{"formula": "HfTiO4", "sg": "I-4m2", "case": "(100) surface, 3.9 Å film", "xc": "PBEsol", "electron affinity [eV]": 3.56}
{"formula": "Zn2PBr", "sg": "#156", "xc": "PBEsol+D3(BJ)", "volume [Å³ per atom]": 22.5}
{"formula": "ordered Hf0.8Zr0.2Se2", "sg": "#12", "case": "ultrathin sheet, 1 layer thick", "xc": "PBE+D3(BJ)", "cleavage energy [J/m²]": 0.44}
{"formula": "Ag5O6I", "sg": "#167", "case": "O_{i}^0, 24-atom cell, μ_i = μ_i(pure element)", "xc": "LDA", "remark": "doubtful: it includes the strain energy of another functional's geometry", "formation energy [eV]": 0.43}
{"formula": "HfZrSi2", "sg": "P21/c", "case": "(100) surface, 12.2 Å film", "xc": "PBE", "work function [eV]": 4.41}
{"formula": "ordered HgTe0.5S0.5", "sg": "#115", "xc": "PET-OMat-S+D3(BJ) (machine-learned potential)", "volume [Å³ per atom]": 30.4}
{"formula": "Ti3Al", "sg": "#194", "case": "(0001)-oriented surface, t_film = 9.2 Å", "xc": "LDA", "remark": "doubtful: it includes the strain energy of another functional's geometry", "surface energy [J/m²]": 2.22}
{"formula": "bcc In", "case": "(110)-oriented surface, t_film = 13.5 Å", "observed": "In (phase not stated): mean surface energy = 0.674 J/m² (high temperature, printed temperature unit doubtful)", "xc": "PET-MAD-S 1.6 (machine-learned potential)", "surface energy [J/m²]": 0.34}
{"formula": "cubic BaF2", "sg": "Fm-3m", "case": "(111) surface, 3.6 Å film", "observed": "bulk BaF2 (fluorite, Fm-3m): smallest direct gap = 11.0 eV (single crystal, Γ15-Γ1 interband transition, above exciton peak, reflection spectra)", "xc": "HSE06", "calculated smallest direct gap [eV]": 7.331}
{"formula": "In2AlGaS2Se2", "sg": "Pm", "xc": "PBE+rVV10L", "remark": "doubtful: it includes the strain energy of another functional's geometry", "energy of mixing from InGaSSe and InAlSSe in the Pm structure [meV/atom]": -11.06}
{"formula": "wurtzite BP", "case": "(10-10)-oriented surface, t_film = 5.5 Å", "xc": "PBEsol", "mean distance to the nearest neighbour [Å]": 1.875, "distance between the film's outermost nuclei [Å]": 3.735, "shortest distance between two atoms [Å]": 1.836}
{"formula": "zinc blende BeS", "sg": "#216", "case": "(110)-oriented surface, t_film = 15.5 Å", "xc": "SCAN", "ionization energy [eV]": 6.77}